harmonic transition-state theory on r²SCAN+rVV10//rev-vdW-DF2 gives the reaction (EtCp)* → cyclo[C(CH2CH2)CHCHCHCH]* + H* on Ru(10-11) (remark: the same calculation in rev-vdW-DF2 missed its lab check on barriers) a log₁₀ of the forward rate constant kf (s⁻¹) at 200 °C of 9.0, a log₁₀ of the forward rate constant kf (s⁻¹) at 300 °C of 9.6, a log₁₀ of the forward rate constant kf (s⁻¹) at 400 °C of 10.1 and a log10 of the reverse rate constant in s⁻¹ at 300 °C, per site at unit coverages of 5.7.
harmonic transition-state theory on RPBE//rev-vdW-DF2 gives the surface reaction CH₃C(O)CHC(CH₂)O_ads → CH₂C(O)CHC(CH₂)O_ads + H_ads on single-crystal Mo(321) a log₁₀ of the forward rate constant kf (s⁻¹) at 200 °C of 5.7, a log₁₀ of the forward rate constant kf (s⁻¹) at 300 °C of 6.9, a log₁₀ of the forward rate constant kf (s⁻¹) at 400 °C of 7.8 and a log10 of the reverse rate constant in s⁻¹ at 300 °C, per site at unit coverages of 4.4.
harmonic transition-state theory on r²SCAN+rVV10//rev-vdW-DF2 predicts that the reaction CHC(O)CCHCHC* → CCHCHCCO* + CH* on Rh(211) (remark: the same calculation in rev-vdW-DF2 missed its lab check on barriers; the slab's lower magnetic state isn't used) has a log₁₀ of the forward rate constant kf (s⁻¹) at 200 °C of 2.7, a log₁₀ of the forward rate constant kf (s⁻¹) at 300 °C of 4.6, a log₁₀ of the forward rate constant kf (s⁻¹) at 400 °C of 6.0 and a log10 of the reverse rate constant in s⁻¹ at 300 °C, per site at unit coverages of 1.4.
harmonic transition-state theory on r²SCAN+rVV10//rev-vdW-DF2 predicts that SiHF* ⟶ SiH* + F* at the Si-terminated (011) facet of PtSi (lattice constants b < a < c) (remark: the same calculation in rev-vdW-DF2 missed its lab check on barriers) has a log₁₀ of the forward rate constant kf (s⁻¹) at 200 °C of 6.3, a log₁₀ of the forward rate constant kf (s⁻¹) at 300 °C of 7.4, a log₁₀ of the forward rate constant kf (s⁻¹) at 400 °C of 8.2 and a log10 of the reverse rate constant in s⁻¹ at 300 °C, per site at unit coverages of 3.0.